DFT results

alpha-alumina in R$\bar{3}$c, no. 167, Ca–vacancy complex (Ca$_{Al}$–V$_{O}$), charge +2, spin 1/2, about C1 symmetry, nucleus: O with 3 Al at 1.89 to 2.02 Å and 1 Ca at 2.78 Å, with the most spin
functional: HSE06 hybrid DFT
net p spin on the atom (in its PAW sphere): 0.641 electrons

cassiterite (tin dioxide), Co replacing Sn, charge +1, spin 1, about C2v symmetry, nucleus: O with 1 Co at 1.91 Å and 2 Sn at 2.09 to 2.11 Å, 1.91 Å from the atom with the most spin, mean of 4 alike
functional: HSE06 hybrid DFT
remark: the ground state is unsure
net p spin on the atom (in its PAW sphere): 0.023 electrons

hexagonal La2O3 in P-3m1, N on O's site next to Zr on La's site, charge +3, spin 1/2, on the O site with 4 La at a mean 2.39 Å, about C1 symmetry, nucleus: O with 1 Zr at 2.14 Å and 4 La at 2.70 to 2.94 Å, 2.73 Å from the atom with the most spin
functional: HSE06 hybrid DFT
net p spin on the atom (in its PAW sphere): 0.019 electrons

MgO in Fm-3m, B on Mg's site next to N on O's site, charge +1, spin 1/2, about Cs symmetry, nucleus: O with 1 B at 1.41 Å and 4 Mg at 2.16 to 2.25 Å, 2.44 Å from the atom with the most spin, mean of 2 alike
functional: HSE06 hybrid DFT
remark: this charge is never the stable one
net p spin on the atom (in its PAW sphere): 0.030 electrons